Simulation summary

Formula; Symmetry; Case; Functional; Remark; Result
amorphous In-Ga-Zn-O (In:Ga:Zn = 1:3:2); -; O atom (bonded to 1 In and 2 Ga at 1.86 to 2.19 Å), quenched structure 5, no defects; LAK on r²SCAN geometries; "such values missed their lab check; a learned potential made the glass; the sign means little, as η is near 1"; quadrupole coupling C_Q of ¹⁷O 2.28 MHz
clean (110)-oriented InAs surface; -; "surface In atom (bonded to 3 As; 0.7 Å below the surface's top heavy atom; one of 6 alike)"; HSE06 ΔSCF on r²SCAN+rVV10 geometries; -; core-level In 3d5/2 binding-energy shift (relative to the substrate's own line) 0.34 eV
an isolated pair of neutral Ga and Xe atoms; -; lowest electronic state found, classical scattering by the repulsive part of the potential, by centre-of-mass energy; scalar-relativistic LDA; not checked against measurements; "momentum-transfer cross section (at 100 eV) 4.83 Å²; momentum-transfer cross section (at 300 eV) 2.98 Å²; momentum-transfer cross section (at 1000 eV) 1.66 Å²; momentum-transfer cross section (at 3000 eV) 0.870 Å²"
interstitial H near the a-SiO2/a-InGaZnO4 interface (model 2); -; d = 3.1 Å from interface 1 into a-InGaZnO4, bonding: 1 O (q = +1), 1 Zn (q = -1), E_F = VBM of a-InGaZnO4, reference: molecular H2; HSE06; "one site in one model; its depth differs with its charge; not checked against measurements"; formation energy (charge -1) 3.88 eV
near-interface V_O, SiO2 on Si-strained Si0.75Ge0.25(001); -; 0.2 Å into the Si0.75Ge0.25 from interface 2, at a site bonded to 2 Si, Fermi level at the VBM of Si0.75Ge0.25, against O2 molecules; HISS; "one site in one model; not checked against measurements"; "formation energy (charge +2) 7.55 eV; formation energy (charge 0) 5.71 eV"
oxygen-vacancy–sulfur complex near the interface of an amorphous HfO2 film on amorphous InGaZn4O7; -; d_int = 0.6 Å (in a-InGaZn4O7, from interface #1); HISS; "one site in one model; not checked against measurements"; "binding energy (positive if bound) relative to a free S atom (charge +1 before and after) 3.29 eV; binding energy (positive if bound) relative to a free S atom (charge 0 before and after) 4.99 eV"
the aqueous reaction H8F2O5Si5 (SMILES F[Si]1(F)O[SiH2]O[SiH2]O[SiH2]O[SiH2]O1) + H3PO4 → SiF2(OP(O)(OH)2)(OSiH2OSiH2OSiH2OSiH2OH); -; undissociated molecules at 1 mol/L in pure water, no explicit solvent; r²SCAN-D4/SMD//B3LYP-D4; checked against only a few measurements; Gibbs energy of reaction at 25 °C 36.4 kJ/mol
short-circuited TiN(111)/Al0.67Sc0.33N(0001)/TiN(111) capacitor with a wurtzite film and Ti-terminated electrodes; -; 8 cation planes thick, ordered alloy with zigzag chains of the rarer cation, rock-salt TiN strained to fit the film, single domain, with 1/3 N added for each outermost cation at its top interface, polarized toward the top interface; LDA on r²SCAN+rVV10 geometries; "not checked against measurements; the electrode is strained by up to 5.6%"; out-of-plane electric field in the film (negative if it opposes the polarization) 4.7 MV/cm
amorphous In-Ga-Zn oxide (In:Ga:Zn = 10:1:1); -; Ga atom (bonded to 5 O at 1.89 to 2.15 Å), defect-free, quenched sample 2; LAK on r²SCAN geometries; "such values missed their lab check; a learned potential made the glass"; quadrupole coupling C_Q of ⁷¹Ga 15.4 MHz
α-cristobalite SiO2(101) terminated by 4.9 non-geminal single silanol groups per nm²; -; "reaction O-SiPh(OMe)2* + H2O + H2O → O-SiPh(OH)(OMe)* + MeOH + H2O (co-reactant's ligand exchange; following O-H* + SiPh(OMe)3 → O-SiPh(OMe)2* + MeOH; the grafted Si is bonded to one O of the surface), 1.63 nm² surface cell"; RPBE//r²SCAN+rVV10; not checked against measurements; "co-adsorption energy of both molecules before reaction (negative if bound) -0.62 eV; reaction energy (from the separated reactants to the separated products) -0.19 eV; reaction energy (from the separated reactants to the separated products, at the best site found) -0.16 eV; reaction energy (from the separated reactants to the adsorbed products, before desorption) -0.15 eV; desorption energy of both gaseous products -0.04 eV"
cubic InP; No. 216; point defect Ru_In; HSE06; a charge may not be stable; lowest stable charge -1 e
baddeleyite-type HfO2; -; point defect As_Hf, charge 0, spin 1/2, about C1 symmetry, nucleus: O with 3 Hf at 2.12 to 2.19 Å, 2.46 Å from the atom with the most spin; r²SCAN on HSE06 geometries; this charge is never the stable one; "quadrupole coupling eQVzz/h of ¹⁷O -1.86 MHz; net spin on the atom (in its Voronoi cell) 0.135 electrons"
amorphous Al2O3 with 7.2×10¹⁴ OH/cm²; -; reaction O-H* + BuCHCH2 → O-(BuCHCH2·H)* (BuCHCH2 = 1-hexene), at a gas pressure of 10 Pa, in a 1.11 nm² simulation cell; transition-state theory on rev-vdW-DF2//r²SCAN+rVV10; "this method missed its lab check on sticking probabilities; one patch of a glass that a learned potential made; the slab has a lower form"; "Arrhenius activation energy of the reaction from the adsorbed state (250 °C) 1.32 eV; log10 of the rate constant of the reaction from the adsorbed state in s⁻¹ (250 °C) -2.3; log10 of the reverse rate constant in s⁻¹ (250 °C) -1.1; log10 of the forward rate per site in s⁻¹, ignoring the reverse reaction (250 °C) -9.2"
the gas-phase dissociative electron attachment e⁻ + Ru(C6H6) → Ru⁻ + C6H6; -; -; r²SCAN-D4//ωB97X-D3(BJ); "not checked against measurements; an atom's spin-orbit lowering may be too small"; thermochemical threshold energy at 0 K 1.06 eV
interstitial H in a non-crystalline In-Ga-Zn mixed oxide (In:Ga:Zn = 1:4:1 by moles of metal); -; 174-atom supercell, sample 2, E_F at the CBM, referenced to ½H2; HSE06 (relaxed in HSE06); "a learned potential made the glass; not checked against measurements"; "formation energy at the most stable site (charge +1) -0.50 eV; formation energy at the most stable site (charge -1, counting only the hydride at -1) 0.54 eV; formation energy at the most stable site (charge -1, as a hydroxyl beside two trapped electrons) -0.27 eV"
monoclinic HfO2(010) between Pt(111) electrodes; -; "Hf atom (bonded to 5 O at 1.96 to 2.69 Å and 1 Pt at 2.62 Å; 2.5 Å into the monoclinic HfO2(010) from the electrode's outer plane) in a stack"; r2SCAN; one small model of the interface; "Bader charge of Hf (ground state) 2.54 e; gain of electrons on the atom with a core hole (in the bands within about 1 eV of the Fermi level) 0.11"